Within r2SCAN, Sc2Au3 in I4/mmm, tetragonal is found to have a calculated E_g^SOC of 0.00 eV. Ca2Ni2Ge2N in C2/m, monoclinic was studied in r2SCAN, where its ω_p equals 3.81 eV, its Fermi velocity v_F (rms) equals 4.06 ×10⁵ m/s, its ρ_0λ product equals 14.7 ×10⁻¹⁶ Ω m², its minimum plasma energy ħω_p equals 2.25 eV, its Drude plasma energy (maximum over directions) equals 4.55 eV and its product of resistivity and electron mean free path along the most favourable axis equals 10.8 ×10⁻¹⁶ Ω m². Within r2SCAN, Sr2PdH4 in Pnma, orthorhombic is found to have a pressure derivative of the band gap of 20.2 meV/GPa, a calculated V(dE_g/dV) of -0.99 eV, a calculated logarithmic volume derivative of the minimum direct bandgap of -1.11 eV and a bulk modulus of 48.9 GPa. Within r2SCAN, ZnGa2Al in P4/mmm, tetragonal is found to have a DOS(E_F) of 0.34 per eV per atom. Fe2NbGa in P4/mmm was studied in r2SCAN, where its R(450 nm) equals 56 %, its R(550 nm) equals 60 %, its R(633 nm) equals 59 % and its R(650 nm) equals 60 %. Within r2SCAN, Ni3RhCu in P2_1/m, monoclinic is found to have a first-neighbor distance r(Ni–Cu) of 2.46 angstrom, a smallest nickel–nickel separation d_min of 2.46 angstrom and a first-neighbor distance r(Ni–Rh) of 2.51 angstrom. Within r²SCAN+SOC, Na3RuH7 in P42/mnm is found to have a spin splitting of the valence band of 0.00 meV, a spin-splitting coefficient α_VB of 0.00 eV Å, a conduction-band spin splitting Δ_c of 0.00 meV and a spin-splitting parameter α of the conduction band of 0.00 eV Å. Within r2SCAN, La5YMg6 in Cmmm is found to have a magnetization of 0.004 T and a spin polarization at the Fermi level of 1 %.